Computed values

ordered Nb$_{0.5}$Ta$_{0.5}$C (space group #123)
functional: TPSS
average DOS within approximately ±0.2 eV of the Fermi level: 0.340 states/eV per atom
Fermi velocity averaged over the Fermi surface: 8.564 10⁵ m/s

hexagonal Gd$_{2}$O$_{3}$, under uniaxial strain of -4.5% in the [1$\bar{1}$00] direction
functional: PBEsol
wavenumber of the lowest-lying optical phonon at the Brillouin zone centre (negative if imaginary): 101.6 cm⁻¹

BaSrZr2O6 (space group P4/mmm), +3.6% biaxial strain in the (001) plane, other dimensions held
functional: PET-OMAD-S (machine-learned potential)
strain energy: 40.06 meV/atom
average in-plane normal stress (+ tensile, − compressive): 11.34 GPa

BiSbSTe2 (space group R3m)
functional: PBE+D3(BJ)
a: 4.188 Å
c-axis length: 29.09 Å
crystallographic density D$_{x}$: 6.968 g/cc
mean NN distance: 2.961 Å

BiAuAg$_{2}$ (space group #216)
functional: PBE
atomic volume: 21.2 A^3/atom

Ti$_{3}$Sr$_{2}$BaO$_{9}$ (space group #123), under uniaxial strain of -1.5% in the [110] direction
functional: PET-OMat-S (machine-learned potential)
atomic volume: 12.4 A^3/atom

Cd$_{8}$S$_{2}$Se$_{3}$Te$_{3}$ (space group #6)
functional: PBE0@PBE
computed electronic band gap: 1.53 eV

zeta′-SnAu$_{5}$
functional: PBEsol
remark: doubtful: it includes the strain energy of another functional's geometry
E$_{form}$: -0.06 eV/atom
experiment: formation enthalpy -34.8 kJ/mol (ζ′, hcp)